DFT results

NaLaZr₂O₆ (No. 121) was studied in rev-vdW-DF2, where its direction-averaged hole mass m_h (harmonic mean) equals 1.272 m0.

SrCaSn2O6 (Fm-3m) (at 2.5 GPa) was studied in DFT-r2SCAN (remark: doubtful), where its direction-averaged hole mass m_h (harmonic mean) equals 1.022 m0.

Within GLLB-SC, InGaN₂ (No. 156) is found to have a direction-averaged hole mass m_h (harmonic mean) of 0.318 m0.

Within PW91, Ca₃Zr₂HfO₉ (No. 164) is found to have a direction-averaged hole mass m_h (harmonic mean) of 1.415 m0.